{"formula": "Ca2 Mg1 Zn1", "sg": "P4/mmm, tetragonal", "xc": "DFT (r2SCAN)", "calcium electric field gradient (V_zz) [×10²¹ V/m²]": 0.08, "(V_xx − V_yy)/V_zz at the Ca site": 0.35, "abs(C_Q) for Ca [MHz]": 0.083, "highest nuclear quadrupole resonance frequency of calcium [MHz]": 0.018, "magnesium electric field gradient (V_zz) [×10²¹ V/m²]": -0.46, "(V_xx − V_yy)/V_zz at the Mg site": 0.00}
{"formula": "Br6 Mg1 Pu1", "sg": "P3̄1m, trigonal", "xc": "r2SCAN+rVV10", "magnesium electric field gradient (V_zz) [×10²¹ V/m²]": -0.42, "(V_xx − V_yy)/V_zz at the Mg site": 0.00, "abs(C_Q) for Mg [MHz]": 2.02, "highest nuclear quadrupole resonance frequency of magnesium [MHz]": 0.606, "bromine electric field gradient (V_zz) [×10²¹ V/m²]": -15.3, "(V_xx − V_yy)/V_zz at the Br site": 0.72}
{"formula": "Al1 Mg2 Zn1", "sg": "Pmmm, orthorhombic", "xc": "DFT (r2SCAN)", "magnesium electric field gradient (V_zz) [×10²¹ V/m²]": -0.06, "(V_xx − V_yy)/V_zz at the Mg site": 0.38, "abs(C_Q) for Mg [MHz]": 0.288, "highest nuclear quadrupole resonance frequency of magnesium [MHz]": 0.084, "zinc electric field gradient (V_zz) [×10²¹ V/m²]": 0.77, "(V_xx − V_yy)/V_zz at the Zn site": 0.36}
{"formula": "Ba1 Co2 Ga3", "sg": "Cmcm, orthorhombic", "xc": "DFT (r2SCAN)", "barium electric field gradient (V_zz) [×10²¹ V/m²]": -14.0, "(V_xx − V_yy)/V_zz at the Ba site": 0.14, "abs(C_Q) for Ba [MHz]": 79.9, "highest nuclear quadrupole resonance frequency of barium [MHz]": 40.1, "cobalt electric field gradient (V_zz) [×10²¹ V/m²]": 1.82, "(V_xx − V_yy)/V_zz at the Co site": 0.76}
{"formula": "Ba3 Mo4 O16 Sr1", "sg": "P1, triclinic", "xc": "DFT (r2SCAN)", "strontium electric field gradient (V_zz) [×10²¹ V/m²]": -2.38, "(V_xx − V_yy)/V_zz at the Sr site": 0.19, "abs(C_Q) for Sr [MHz]": 17.6, "highest nuclear quadrupole resonance frequency of strontium [MHz]": 2.92}
{"formula": "Al1 Fe8 Zr3", "sg": "R3m, rhombohedral", "xc": "DFT (r2SCAN)", "aluminum electric field gradient (V_zz) [×10²¹ V/m²]": -0.05, "(V_xx − V_yy)/V_zz at the Al site": 0.00, "abs(C_Q) for Al [MHz]": 0.171, "highest nuclear quadrupole resonance frequency of aluminum [MHz]": 0.051}
{"formula": "Ra2Eu(BO3)2", "sg": "C2/m", "xc": "DFT (r2SCAN)", "radium electric field gradient (V_zz) [×10²¹ V/m²]": 29.5, "(V_xx − V_yy)/V_zz at the Ra site": 0.13, "europium electric field gradient (V_zz) [×10²¹ V/m²]": -10.3, "(V_xx − V_yy)/V_zz at the Eu site": 0.38, "abs(C_Q) for Eu [MHz]": 225, "highest nuclear quadrupole resonance frequency of europium [MHz]": 65.8}
{"formula": "Cu2 Te3 V1", "sg": "C2/m, monoclinic", "xc": "DFT (r2SCAN)", "vanadium electric field gradient (V_zz) [×10²¹ V/m²]": 1.62, "(V_xx − V_yy)/V_zz at the V site": 0.93, "abs(C_Q) for V [MHz]": 2.04, "highest nuclear quadrupole resonance frequency of vanadium [MHz]": 0.396}